| compound | space group | system | method | surface energy [J/m²] |
|---|---|---|---|---|
| Sc<sub>4</sub>C<sub>3</sub> | I-43d, cubic | (100) slab | r2SCAN | 1.89 |